According to DFT-LDA, the polar Pca2₁ phase of HfO$_{2}$ with 6.25 cat.% Mg and 6.25 cat.% W (stress-free, one quasi-random Hf28Mg2W2O64 cell) (remark: not checked against measurements) has a cell parameter a of 5.172 Å, a b of 4.957 Å and a unit-cell parameter c of 4.986 Å.
According to DFT-LDA, SrO in the rock-salt structure with Ba occupying 1 of the 16 Sr sites in the cell (stress-free, space group Im-3m, pseudocubic axes a ≤ b ≤ c) (remark: not checked against measurements) has a lattice parameter along the a axis of 5.095 Å, a lattice constant b of 5.095 Å, a c-axis length of 5.095 Å and a cell volume divided by the number of formula units of 33.06 Å³.
At the r²SCAN+rVV10 level, ZnO in the NaCl (B1) structure with 2.08% hafnium on the metal sites and compensating metal vacancies on 2.08% of them (stress-free, one quasi-random Zn46HfO48 cell) (remark: not checked against measurements) shows a cell parameter a of 4.262 Å.
According to DFT (PBEsol), magnesium and zirconium co-doped AlN, hexagonal BN-like polymorph with planarity enforced, 8.33% and 8.33% of cation sites respectively (clamped to the wurtzite phase's (0001) plane at -2% biaxial strain, one quasi-random Al40Mg4Zr4N48 cell) (remark: not checked against measurements) has a cell parameter a of 3.119 Å and a unit-cell parameter c of 4.599 Å.
According to DFT (PBEsol), BeO with 25% cation-site Mg doping in the layered-hexagonal (h-BN-type) phase, layers held planar (stress-free, one quasi-random Be36Mg12O48 cell) (remark: not checked against measurements) has a cell parameter a of 2.888 Å and a unit-cell parameter c of 4.618 Å.
According to r²SCAN+rVV10, AlN with 33.3% cation-site Y doping in the layered-hexagonal (h-BN-type) phase, layers held planar (clamped to the wurtzite phase's (0001) plane at +1% biaxial strain, one quasi-random Al32Y16N48 cell) (remark: not checked against measurements) has a cell parameter a of 3.379 Å and a unit-cell parameter c of 4.816 Å.
At the r²SCAN+rVV10 level, ZnO with 25% cation-site Ca doping in the layered-hexagonal (h-BN-type) phase, layers held planar (clamped to the wurtzite phase's (0001) plane at +2% biaxial strain, one quasi-random Zn36Ca12O48 cell) (remark: not checked against measurements) shows a cell parameter a of 3.438 Å and a unit-cell parameter c of 4.711 Å.
According to r2SCAN meta-GGA, strontium and germanium co-doped AlN, hexagonal BN-like polymorph with planarity enforced, 4.17% and 4.17% of cation sites respectively (stress-free, one quasi-random Al44Sr2Ge2N48 cell) (remark: not checked against measurements) has a cell parameter a of 3.330 Å and a unit-cell parameter c of 4.232 Å.
According to r2SCAN meta-GGA, GaN with 4.17% cation-site Dy doping in the layered-hexagonal (h-BN-type) phase, layers held planar (stress-free, one quasi-random Ga46Dy2N48 cell) (remark: not checked against measurements) has a cell parameter a of 3.333 Å and a unit-cell parameter c of 4.754 Å.
According to r2SCAN meta-GGA, rock salt AlN with Li on 8.33% of the cation sites and Ti on 16.7% of the cation sites (stress-free, one quasi-random Al36Ti8Li4N48 cell) (remark: not checked against measurements) has a cell parameter a of 4.091 Å.
At the r²SCAN+rVV10 level, lanthanum-doped zinc blende Zn$_{0.67}$Mg$_{0.33}$O, 4.17% of cation sites, with vacancy compensation on 2.08% of cation sites (stress-free, one quasi-random Zn29Mg16La2O48 cell) (remark: not checked against measurements) shows a cell parameter a of 4.571 Å.
At the DFT (PBEsol) level, Y-substituted anatase TiO$_{2}$ with 2 Y on the Ti sublattice and 1 vacancy on the O sublattice per 24 f.u. (lowest arrangement found, stress-free, space group Pm, the ideal anatase cell's axes a ≤ b) (remark: not checked against measurements) shows a lattice parameter along the a axis of 3.790 Å, a lattice constant b of 3.791 Å, a c-axis length of 9.811 Å, a cell volume divided by the number of formula units of 35.24 Å³ and a max(abs(α − 90°), abs(β − 90°), abs(γ − 90°)) of 0.1 deg.
According to r2SCAN meta-GGA, hafnium metal (Hf) (space group P6$_{3}$/mmc, No. 194) has a unit-cell edge length a of 3.194 Å.
According to r2SCAN meta-GGA, HfO$_{2}$:(Sc,H) in the polar Pca2₁ phase, 6.25% cation-site Sc and 3.12% anion-site H (stress-free, one quasi-random Hf30Sc2O62H2 cell) (remark: not checked against measurements) has a cell parameter a of 5.237 Å, a b of 5.027 Å and a unit-cell parameter c of 5.063 Å.
According to r2SCAN meta-GGA, ZnO with 8.33% cation-site Be doping in the layered-hexagonal (h-BN-type) phase, layers held planar (clamped to the wurtzite phase's (0001) plane at +1% biaxial strain, one quasi-random Zn44Be4O48 cell) (remark: not checked against measurements) has a cell parameter a of 3.220 Å and a unit-cell parameter c of 4.868 Å.
According to DFT (PBEsol), layered hexagonal (held flat) ZnS with Ca on 8.33% of the cation sites (stress-free, one quasi-random Zn44Ca4S48 cell) (remark: not checked against measurements) has a cell parameter a of 4.003 Å and a unit-cell parameter c of 5.685 Å.
According to DFT (PBEsol), zb-Zn$_{0.67}$Mg$_{0.33}$O with 4.17% of the cations replaced by Li and 2.08% of the O sites left vacant for charge compensation (stress-free, one quasi-random Zn30Mg16Li2O47 cell) (remark: not checked against measurements) has a cell parameter a of 4.558 Å.
According to DFT (PBEsol), layered hexagonal (held flat) ZnO with Ga on 8.33% of the cation sites and compensating vacancies on 4.17% of the cation sites (stress-free, one quasi-random Zn42Ga4O48 cell) has a cell parameter a of 3.409 Å and a unit-cell parameter c of 4.458 Å.
At the r²SCAN+rVV10 level, rock-salt MgO with 1 Hf for Mg and 1 Mg vacancy in 16 formula units (lowest arrangement found, stress-free, space group I4/mmm, pseudocubic axes a ≤ b ≤ c) (remark: not checked against measurements) shows a lattice parameter along the a axis of 4.212 Å, a lattice constant b of 4.212 Å, a c-axis length of 4.250 Å and a cell volume divided by the number of formula units of 18.85 Å³.
According to HSE06 hybrid DFT, the polar Pca2₁ phase of HfO$_{2}$ with 6.25 cat.% Ca and 12.5 cat.% Ta (stress-free, one quasi-random Hf26Ta4Ca2O64 cell) (remark: not checked against measurements) has a cell parameter a of 5.249 Å, a b of 5.029 Å and a unit-cell parameter c of 5.078 Å.
According to RPBE, niobium trialuminide (NbAl$_{3}$) (space group I4/mmm, No. 139) (D022 structure, under a constant hydrostatic pressure of 4 GPa) has a unit-cell edge length a of 3.836 Å and a c-axis length of 8.584 Å.
According to r2SCAN meta-GGA, magnesium and silicon co-doped AlN, hexagonal BN-like polymorph with planarity enforced, 8.33% and 8.33% of cation sites respectively (clamped to the wurtzite phase's (0001) plane at +3% biaxial strain, one quasi-random Al40Mg4Si4N48 cell) (remark: not checked against measurements) has a cell parameter a of 3.206 Å and a unit-cell parameter c of 4.259 Å.
According to r²SCAN+rVV10, rock salt-type GaN:Cr (4.17% of cations) (stress-free, one quasi-random Ga46Cr2N48 cell) (remark: not checked against measurements) has a cell parameter a of 4.208 Å.
According to r2SCAN meta-GGA, Li+P co-substituted rocksalt AlN (cation-site fractions: 16.7% Li, 16.7% P) (stress-free, one quasi-random Al32Li8P8N48 cell) (remark: not checked against measurements) has a cell parameter a of 4.076 Å.
According to DFT (PBEsol), layered hexagonal (held flat) GaN with Ca on 8.33% of the cation sites and Si on 8.33% of the cation sites (clamped to the wurtzite phase's (0001) plane at +2% biaxial strain, one quasi-random Ga40Ca4Si4N48 cell) (remark: not checked against measurements) has a cell parameter a of 3.270 Å and a unit-cell parameter c of 4.807 Å.
In experiments on CuPd (Pm-3m), a = 2.988 Å (CsCl type). At the DFT (PBEsol) level, CuPd (space group Pm-3m) shows a unit-cell edge length a of 2.961 Å.
At the DFT (PBEsol) level, beryllium and titanium co-doped AlN, hexagonal BN-like polymorph with planarity enforced, 8.33% and 8.33% of cation sites respectively (stress-free, one quasi-random Al40Be4Ti4N48 cell) (remark: not checked against measurements) shows a cell parameter a of 3.282 Å and a unit-cell parameter c of 4.183 Å.
At the DFT (PBEsol) level, layered hexagonal (held flat) GaN with Ca on 16.7% of the cation sites and Zr on 16.7% of the cation sites (clamped to the wurtzite phase's (0001) plane at -2% biaxial strain, one quasi-random Ga32Ca8Zr8N48 cell) (remark: not checked against measurements) shows a cell parameter a of 3.289 Å and a unit-cell parameter c of 5.415 Å.
According to DFT (PBEsol), zinc and zirconium co-doped GaN, hexagonal BN-like polymorph with planarity enforced, 8.33% and 8.33% of cation sites respectively (clamped to the wurtzite phase's (0001) plane at +2% biaxial strain, one quasi-random Ga40Zn4Zr4N48 cell) (remark: not checked against measurements) has a cell parameter a of 3.291 Å and a unit-cell parameter c of 4.860 Å.
At the DFT-LDA level, strontium and silicon co-doped GaN, hexagonal BN-like polymorph with planarity enforced, 8.33% and 8.33% of cation sites respectively (stress-free, one quasi-random Ga40Sr4Si4N48 cell) (remark: not checked against measurements) shows a cell parameter a of 3.364 Å and a unit-cell parameter c of 4.586 Å.
At the RPBE level, titanium monoaluminide (TiAl) (space group P4/mmm, No. 123) (L10 structure, under a constant hydrostatic tension of 2 GPa) shows a unit-cell edge length a of 4.049 Å and a c-axis length of 4.131 Å.
According to r²SCAN+rVV10, rock salt GaN with Li on 4.17% of the cation sites and Ti on 8.33% of the cation sites (stress-free, one quasi-random Ga42Ti4Li2N48 cell) (remark: not checked against measurements) has a cell parameter a of 4.217 Å.